an O vacancy with 2 N in place of 2 O beside it near the interface of amorphous La2O3 on amorphous SiO2, 1.8 Å into the amorphous La2O3 from interface 1; HSE (remark: one site in one model; a metastable level; the glass itself may hold the carrier; a lower electronic state wasn't relaxed; the defect moves or rebonds away from this site; includes a wider rearrangement of the stack; this method missed its lab check); thermodynamic transition level ε(-1/-2) relative to the valence band maximum of amorphous La2O3: 4.45 eV